Q: What does DFT-r2SCAN give for the hcp Ru(0001)/12.3 Si atoms per nm²/hcp Ru(0001) junction (listed from the bottom up, close-packed rows parallel) (remark: an idealized interface; a lower structure may exist)?
A: The net Bader charge per unit area of the Si is 7.3 e/nm².